Simulation summary

According to HSE06 ΔSCF on r2SCAN geometries, a Zn atom (neighbours O at 1.87, 1.92, 2.11 and 2.17 Å; nearest metal Zn at 3.07 Å; 2.75 Å from the defect) at interstitial H (charge +1; as a hydroxyl; nearest metals Zn at 2.3 Å, Zn at 2.4 Å, Zn at 2.8 Å, Zn at 2.8 Å and Zn at 2.8 Å) in amorphous In-Zn oxide (In:Zn = 1:5) (remark: not checked against measurements; a learned potential made the glass; without the cell's charged background, about 0.2 eV higher per unit of positive charge) has a core-level Zn 2p binding-energy shift (relative to its element's mean in the defect-free film) of 0.52 eV.
At the r2SCAN ΔSCF on r2SCAN+rVV10 geometries level, a C atom (in C5H5Mg; bonded to H, 2 C and Mg; one of 5 alike) of reacted MgCp2 (turned into C10H10ClMg (with Cl from the slab, on Cl and Si)) on Si0.5Ge0.5(100)-(2×1) with the dangling bond of every dimer atom saturated by one Cl (θ = 0.82 nm⁻²) (remark: its lab check passed, but had no case like this; one random arrangement of the alloy; other products may be lower) shows a core-level C 1s binding energy (from the vacuum level of the adsorbate-free surface, calibrated to one measured line) of 289.35 eV.
At the ωB97M-V/SMD//B3LYP-D4 level, HF/H3PO4 attack on the Si–N bond of Si(OSiH3)3–NHSiH3 (SiON cluster model) in water (extra explicit H2O: 3, etchant: 1 mol/L, preassociated, mechanism: associative) (remark: this method missed its lab check) shows an electronic energy of the reactant complex relative to the separated reactants of -31.8 kJ/mol, an electronic energy of the first transition state relative to the separated reactants (Si-F forms and 2 H transfers) of -21.6 kJ/mol, an electronic energy of the intermediate relative to the separated reactants (adduct) of -80.7 kJ/mol, an electronic energy of the second transition state relative to the separated reactants (Si-N breaks) of -59.7 kJ/mol and an electronic energy of the product complex relative to the separated reactants of -98.4 kJ/mol.
According to rev-vdW-DF2, Nb(CH3)3Cl2 on Si-terminated NbSi2(10-12) with 7.8 Cl atoms per nm² preadsorbed (slab area 1.53 × 10⁻¹⁴ cm² per cell) (remark: the surface itself rearranges; an adsorbed state may be short-lived; the layer has a lower arrangement that the search missed) has a longest Nb-C bond length within the adsorbate of 2.16 Å and a Nb-Cl bond length within the adsorbate of 2.33 Å.
According to r2SCAN ΔSCF, an O atom (neighbours Zn at 1.94 Å (which has 4 O), Zn at 2.03 Å (4 O), Zn at 2.03 Å (4 O), Zn at 2.06 Å (3 O); 2.98 Å from the defect) at interstitial H (charge -1; as H on metal; nearest metals Zn at 1.7 Å, Zn at 1.8 Å, Zn at 2.3 Å, Zn at 2.4 Å and Zn at 2.7 Å) in amorphous GaZnO_x (Ga/Zn = 1/1) (remark: not checked against measurements; a learned potential made the glass; usually not the lowest form at this charge; includes a lasting rearrangement of the glass; without the cell's charged background, about 0.2 eV higher per unit of positive charge) has a core-level O 1s binding-energy shift (relative to its element's mean in the defect-free film) of -0.50 eV.
According to PBEsol on r2SCAN+rVV10 geometries, rutile TiO2 with 2 Ga for Ti and 1 Mo for Ti in 16 formula units (lowest arrangement found, stress-free, space group Cm, the ideal rutile cell's axes a ≤ b) (remark: not checked against measurements) has a mean Born effective charge of Ti along a of 5.95 e, a mean Born effective charge of Ti along b of 5.95 e, a mean Born effective charge of Ti along c of 7.42 e, a mean Born effective charge of Ga along a of 3.95 e, a mean Born effective charge of Ga along b of 3.95 e and a mean Born effective charge of Ga along c of 3.99 e.
At the HSE06 hybrid DFT level, a single F-for-O substitution in an amorphous oxide with cation composition In:Ga:Zn = 4:1:1 (O site, originally CN = 3 with r(O–In) = 2.08, 2.12, 2.13 Å) (remark: a learned potential made the glass; not checked against measurements; one site in one model; includes a lasting rearrangement of the glass) shows a Fermi level, counted upwards from the conduction band minimum, at which the ion takes two electrons and parts into a neutral O vacancy and a distant ion (charge +1) of 0.81 eV.
At the DD-PBE0 on r2SCAN geometries level, an additional molybdenum atom in the amorphous SrTiO3 matrix (lowest-energy site per supercell, averaged over supercells) (remark: not checked against measurements; a learned potential made the glass) shows a transition level above valence band (+6/+5) of 2.03 eV, a transition level above valence band (+5/+4) of 2.70 eV and a transition level above valence band (+4/+3) of 3.31 eV.